crystal  space group  method  incompressibility [GPa]
FePtCo  Imm2  PET-OMat-S (machine-learned potential)  189